compound  space group  system  functional  remark  result
TiCo₆Al₅  Cmmm  neutral Al vacancy (site 3 of 3), 36-atom supercell, referenced to the pure elements  vdW-DF2  doubtful: it includes the strain energy of another functional's geometry  E_form 1.80 eV
NbW3S2Se6  Imm2  neutral Se-on-S antisite, 24-atom cell  HSE06+D3(BJ)  -  density of states N(E) averaged over approximately E_F ± 0.4 eV 0.256 states/eV per atom